tungstenite (WS$_2$) (#194), neutral vacancy on the S sublattice, 24-atom supercell / r2SCAN+D3(BJ) / avg. 1NN radial relaxation around the defect (+ outward, − inward) -0.042 angstrom / maximum host-atom displacement 0.049 angstrom
Mo2SeTe3 (P-3m1), neutral Te vacancy (site 2 of 3), 36-atom cell / rev-vdW-DF2 / avg. 1NN radial relaxation around the defect (+ outward, − inward) 0.110 angstrom / maximum host-atom displacement 0.184 angstrom
Ga$_2$AlN$_3$ (#156), neutral vacancy on the Al sublattice (site 2 of 2), 36-atom supercell / PBE / avg. 1NN radial relaxation around the defect (+ outward, − inward) 0.294 angstrom / maximum host-atom displacement 0.304 angstrom
PtNiSi (I-4m2), neutral Ni vacancy, 24-atom cell / PBE / avg. 1NN radial relaxation around the defect (+ outward, − inward) -0.037 angstrom / maximum host-atom displacement 0.037 angstrom
CsCl-type CoAl, neutral Co antisite on the Al site, 32-atom supercell / PBE / avg. 1NN radial relaxation around the defect (+ outward, − inward) -0.004 angstrom / maximum host-atom displacement 0.028 angstrom
In$_4$Al$_2$As$_3$Sb$_3$ (#1), neutral vacancy on the As sublattice (site 2 of 3), 24-atom supercell / PBE / avg. 1NN radial relaxation around the defect (+ outward, − inward) 0.108 angstrom / maximum host-atom displacement 0.707 angstrom
Pt$_8$Ge$_3$Si$_5$ (#8), neutral Ge antisite on the Pt site (site 5 of 6), 32-atom supercell / r2SCAN / avg. 1NN radial relaxation around the defect (+ outward, − inward) 0.058 angstrom / maximum host-atom displacement 0.301 angstrom
GaBAs$_2$ (#160), neutral vacancy on the Ga sublattice, 28-atom supercell / PBE / avg. 1NN radial relaxation around the defect (+ outward, − inward) -0.315 angstrom / maximum host-atom displacement 0.417 angstrom